- CdPSe3, 2D sheet, +2% biaxial strain in its plane: PBEsol ionization potential (IP) 5.67 eV
- Bi2InSbTe6, sheet, +2% biaxial strain in its plane: PBE (remark: doubtful) ionization potential (IP) 5.25 eV
- ordered In0.5Ga0.5S, 2D sheet, on the lattice of InGaSe2: PBEsol (remark: doubtful) ionization potential (IP) 6.22 eV
- Bi3SbSe6, sheet: r2SCAN (remark: doubtful) ionization potential (IP) 5.96 eV
- ZrSSe, 2D sheet, -0.8% biaxial strain in its plane: WC ionization potential (IP) 5.69 eV
- ordered Ga0.5Al0.5Te, 2D sheet: r2SCAN (remark: doubtful) ionization potential (IP) 5.76 eV
- GeBi2Te4, sheet: PBEsol ionization potential (IP) 5.16 eV
- GeSb2S4, 2D sheet: PBE0@PBE (remark: doubtful) ionization potential (IP) 5.64 eV
- WTe2, sheet: PBE ionization potential (IP) 4.64 eV
- Ge2MoCrTe6, 2D sheet, +2% uniaxial strain in its plane, at right angles to a shortest lattice vector, other dimensions held: PBE ionization potential (IP) 5.09 eV
- InCuSe2, 2D sheet: SCAN ionization potential (IP) 5.43 eV
- GaAl2In3Se6, 2D sheet, +2.25% biaxial strain in its plane: WC (remark: doubtful) ionization potential (IP) 6.08 eV